Calculated properties

ωB97X-D3(BJ) gives gaseous Ir(iPr-amd)(CO)⁻ (doublet, anion of: carbonyl(N,N'-diisopropylacetamidinato)iridium) a smallest iridium–nitrogen internuclear separation (central atom to ligand) of 2.171 Å, a maximum centre-to-ligand Ir–N distance of 2.233 Å, a distance from central Ir to ligand C of 1.788 Å, a narrowest C–Ir–N angle of 116 °, a maximum C-Ir-N angle of 175 ° and a N-Ir-N bond angle of 60 °.